Calculated properties

crystal & space group & method & remark & result \\
\hline
BaCaAu4Sn2 & R-3m & r²SCAN & - & interband ε$_{2}$ at 3 eV 6.6; interband ε$_{2}$ at 5 eV 5.7 \\
HfNbGe$_{2}$Sb$_{2}$ & P4mm & r²SCAN & - & electronic density of states N(E$_{F}$) with SO coupling 0.26 per eV per atom \\
Y3MgC & Pm-3m & r²SCAN & - & colour parameter L* 74; CIE a* -4; colour coordinate b* -5; C*$_{ab}$ 6 \\
Cu$_{2}$InIrO$_{6}$ & C2/c & r2SCAN+U & - & mean atomic volume 11.8 A^3/atom \\
WIr8 & I4/mmm & r²SCAN & - & mean atomic volume 14.3 A^3/atom \\
CrPd$_{5}$Bi & P4/mmm & r²SCAN & - & size of the spin moment per chromium atom with spin-orbit interaction included 3.45 μB \\
CaPtGaSn & C2/m & r²SCAN & - & Ca 3d projected DOS at the Fermi level (states/eV per Ca atom) 0.25; Pt 5d projected DOS at the Fermi level (states/eV per Pt atom) 0.16; Ga 4s projected DOS at the Fermi level (states/eV per Ga atom) 0.043; Ga 4p projected DOS at the Fermi level (states/eV per Ga atom) 0.25; Sn 5s projected DOS at the Fermi level (states/eV per Sn atom) 0.049; Sn 5p projected DOS at the Fermi level (states/eV per Sn atom) 0.29 \\
TiVMoCo & P4mm & r²SCAN & - & titanium electric field gradient (V$_{zz}$) 1.03 ×10²¹ V/m²; Ti quadrupolar asymmetry parameter η$_{Q}$ 0.00; unsigned quadrupole coupling constant (QCC) of Ti 6.17 MHz; highest nuclear quadrupole resonance frequency of titanium 1.32 MHz; vanadium electric field gradient (V$_{zz}$) 1.24 ×10²¹ V/m²; V quadrupolar asymmetry parameter η$_{Q}$ 0.00 \\
Yb$_{2}$Zn$_{17}$ & R$\bar{3}$m & r²SCAN & - & Re ε$_{r}$ at 633 nm wavelength -5.1; ε$_{2}$ at 633 nm 25 \\
EuNiAl$_{4}$Si$_{2}$ & P4/mmm & r²SCAN & - & average interband ε₂ between 800 and 2500 nm 26 \\
Mg6Pd5Sb & Immm & r²SCAN & - & resistivity × MFP, worst axis 16.4 ×10⁻¹⁶ Ω m² \\
phosphoryl tribromide (POBr$_{3}$) & Pnma & r2SCAN+rVV10 shifted to the HSE06 gap & - & refractive index at 589 nm for light polarized along a 1.80; refractive index n$_{b}$ at 589 nm 1.93; n$_{c}$(589 nm) 1.91 \\
Ba$_{2}$Pt$_{6}$InSi & C2/m & r²SCAN & - & C$_{46}$ -9.9 GPa \\
ZrTaGa$_{2}$ & Pnma & r²SCAN & - & g(E$_{F}$) 0.41 per eV per atom \\
Sr$_{4}$HfP$_{4}$ & P$\bar{4}$3n & r2SCAN+rVV10 & - & mean atomic volume 28.8 A^3/atom \\
Li3PmBi2S6 & C2/m & r²SCAN & - & density-of-states mass of conduction electrons 1.2 m_0; effective DOS N$_{c}$ (T = 300 K) 3.1e+19 per cm³; energy difference between the first and second conduction bands 0.53 eV; m$_{h}$ 0.52 m_0; hole density-of-states effective mass 0.71 m_0; VB effective density of states at 300 K 1.5e+19 per cm³ \\
YbAuIn$_{2}$ & Cmcm & r²SCAN & - & indium electric field gradient (V$_{zz}$) 5.15 ×10²¹ V/m²; In quadrupolar asymmetry parameter η$_{Q}$ 0.29; unsigned quadrupole coupling constant (QCC) of In 96.2 MHz; highest nuclear quadrupole resonance frequency of indium 15.9 MHz \\
CsTlZn2Cl8 & R-3 & r2SCAN+rVV10 shifted to the HSE06 gap & - & long-wavelength limit of the optical refractive index n$_{∞}$ 1.88; clamped-ion dielectric permittivity ε(∞) 3.53; refractive index n (λ = 589 nm) 1.96; zero-frequency electronic birefringence Δn(0) 0.014; birefringence at 589 nm 0.029; absorption threshold for vertical transitions at α = 1 μm⁻¹ 2.66 eV \\
Sc$_{3}$AsPO & P2$_{1}$/m & r²SCAN & metallic, and in good metals electrons carry most of the heat & bulk modulus divided by modulus of rigidity 1.59; P-wave velocity V$_{P}$ 6.45 km s⁻¹; transverse speed of sound 3.77 km s⁻¹; average sound velocity 4.18 km s⁻¹; Θ$_{D}$ 468 K; amorphous limit of the lattice thermal conductivity 1.1 W m⁻¹ K⁻¹ \\
Pr$_{4}$MgCo & F$\bar{4}$3m & r²SCAN & - & largest local spin moment inside an atomic sphere, neglecting 4f moments 0.91 μB; avg. spin splitting (VBM − 1 eV to VBM) 0.022 eV; mean spin splitting ⟨ΔE$_{s}$⟩ of the empty bands (lowest 1 eV) 0.019 eV; largest transport spin polarization 11 %; energy of the lowest competing magnetic order relative to the lowest altermagnetic order 0.2 meV per magnetic atom \\
Hf$_{2}$TaC$_{2}$ & C2/c & r²SCAN & - & average net Bader charge per Hf atom 1.59 e; average net Bader charge per Ta atom 1.20 e; average net Bader charge per C atom -2.20 e \\
calcium tetrafluoroborate (Ca(BF$_{4}$)$_{2}$) & C2/c & HSE & - & calculated minimum direct band gap 10.65 eV; calculated band gap in the presence of spin-orbit coupling 10.65 eV \\
Cs$_{3}$Sc$_{3}$ZrS$_{8}$ & R$\bar{3}$m & HSE & - & calculated minimum direct band gap 2.30 eV; calculated band gap in the presence of spin-orbit coupling 2.26 eV \\
CaMnP2O7 & P-1 & r2SCAN+U & - & ΔE to next VB (same spin) 0.00 eV \\